## N on O's site in amorphous InGaZnO4 of low density (5.24 g/cm³), at an O site originally bonded to Ga at 1.87 Å, In at 2.11 Å, In at 2.15 Å
HSE06 results
remark: a learned potential made the glass; not checked against measurements, and a related check on crystals missed; the RPA puts such levels lower in energy; one site in one model
(1+/1-) defect level below the bottom of the conduction band: 1.17 eV